Calculated properties

O vacancy with 2 added H near the a-SiO$_2$/a-InGaZnO$_4$ interface (model 2), 2.3 Å into the amorphous InGaZnO4 from interface 1 by HSE06 (remark: one site in one model; not checked against measurements) -> total energy gain from adding 2 free H atoms, charge state +1 throughout 5.19 eV